Simulation summary

r2SCAN predicts that Ag4SbSe5 (I4/m) has an absorption of a small sphere in water (400 to 700 nm) of 19 μm²/μm³ and an absorption of a small sphere in water (700 to 1350 nm) of 12 μm²/μm³.

r2SCAN+rVV10 gives KBa4Bi3O (I4/mcm, #140) a distance to the next valence band of 0.10 eV.

r2SCAN gives Y2Cu2P3 (C2/m, #12) a sunlight absorbed by an opaque piece of 56 %, a daylight through a 10 nm film of 27 %, a width of hyperbolic range of 0.00 eV and a mean interband ε2 from 800 to 2500 nm of 13.

r2SCAN predicts that Mg2PdSi2 (P4/mbm, #127) has a resistivity times mean free path along worst axis of 21.8 ×10⁻¹⁶ Ω m².

HSE06 predicts that Ag3CrF6 (R-3c, #167) has a computed band gap of 3.55 eV.

HSE06 gives EuO(NO3) (Aem2, #39) a computed band gap of 3.05 eV.

r2SCAN+rVV10 predicts that La2YTe3 (Immm, #71) has a colour CIELAB (L*) of 53, a colour CIELAB (a*) of 13, a colour CIELAB (b*) of 19 and a colour CIELAB (C*) of 23.

r2SCAN+U gives Sr2NiRuO6 (Fm-3m) a site moments (Ni) of 1.73 μB, a site moments (Ru) of 1.11 μB and a site moments (O) of 0.10 μB.

r2SCAN+rVV10 predicts that Cs2MgNp2S6 (C2/m, #12) has an electrons per atom (filled shells, Cs 5p) of 6.0, a band centre from the valence band top (filled shells, Cs 5p) of -8.25 eV, an electrons per atom (filled shells, Np 6d) of 2.3, an electrons per atom (filled shells, Np 5f) of 3.9, a band centre from the valence band top (filled shells, Np 5f) of -0.66 eV and an electrons per atom (filled shells, S 3p) of 4.8.

r2SCAN+U predicts that CaCr3O(PO4)3 (P21/m, #11) has a bulk over shear modulus of 1.86, a longitudinal sound speed of 7.37 km/s, a transverse sound speed of 4.13 km/s, a mean sound speed of 4.59 km/s, a Debye temperature of 603 K and a minimum lattice thermal conductivity of 1.7 W/(m K).

HSE06 gives C12H9BrN2O2S (P-1) a computed band gap of 3.40 eV.

r2SCAN predicts that Nd3BeCrS7 (P63, #173) has a net moment without 4f moments of 0.00 μB per formula unit.

r2SCAN gives CsHS2O6F2 (C2/c, #15) an electrons per atom (filled shells, Cs 5p) of 6.0, a band centre from the valence band top (filled shells, Cs 5p) of -4.79 eV, an electrons per atom (filled shells, H 1s) of 0.4, a band centre from the valence band top (filled shells, H 1s) of -8.73 eV, an electrons per atom (filled shells, S 3p) of 1.3 and a band centre from the valence band top (filled shells, S 3p) of -5.94 eV.

r2SCAN+U gives Na2Co(AsO4)(CO3) (P21/m, #11) a nearest neighbours (C–O) of 1.23 Å, a nearest neighbours (As–O) of 1.68 Å, a nearest neighbours (Co–O) of 1.91 Å and a nearest neighbours (Na–O) of 2.26 Å.

r2SCAN+U gives Sr2Pb2GdCu3O8 (P4/mmm, #123) a largest spin moment within a sphere of 6.89 μB.

r2SCAN gives La2Pd7In12 (P-6) an electrons per atom (filled shells, La 5d) of 2.0, a band centre from the Fermi level (filled shells, La 5d) of -2.24 eV, an electrons per atom (filled shells, La 4f) of 0.2, a band centre from the Fermi level (filled shells, La 4f) of -1.52 eV, an electrons per atom (filled shells, Pd 4d) of 9.3 and a band centre from the Fermi level (filled shells, Pd 4d) of -3.36 eV.